DFT results

formula  space group  method  result
thallium vanadium oxide TlV3O8  P21/m  r2SCAN+rVV10  bulk modulus K 42 GPa
CsSc8Ge2S8  P2/m  r2SCAN meta-GGA  shear modulus G 29 GPa; Young modulus 72 GPa